Compound; Space group; Method; Formation energy [eV/atom]
2H-AuAlO2; P63/mmc; r2SCAN; -2.08